DFT results

Compound	System	Theory	Remark	Result
amorphous InGaZnO4 of low density (4.75 g/cm³)	O atom (bonded to 1 In and 2 Ga; 3.66 Å from the defect) at interstitial H (charge -1; as a hydroxyl; nearest metals Ga at 2.4 Å, In at 2.5 Å, In at 2.6 Å, In at 2.8 Å and Ga at 3.0 Å)	DFT-r2SCAN	not checked against measurements; a learned potential made the glass; it may ionize in a larger cell; metals trap two of the electrons, and in HSE06 such forms are almost never as stable as charge +1; without the cell's charged background, about 0.2 eV higher per unit of positive charge; with the core hole its sign may differ	O 1s XPS binding energy shift (initial-state approximation) referenced to the mean of all O sites in the defect-free film 0.58 eV; initial-state chemical shift of the O 1s XPS binding energy from the same atom's defect-free value -0.02 eV
hydrogenated amorphous silicon nitride (SiN:H) with 20% H (modelled as Si44N62H26)	reaction Si-N + HBr → Si-Br + H-N of one molecule with one Si-N bond, lowest found in a search over such bonds	rev-vdW-DF2 on r2SCAN+rVV10 geometries	the same calculation in r2SCAN+rVV10 missed its lab check on reaction energies; the glass is a bond-switching model; includes a lasting rearrangement of the glass	ΔE_rxn (vs. free molecule + empty glass, negative = favourable) -1.03 eV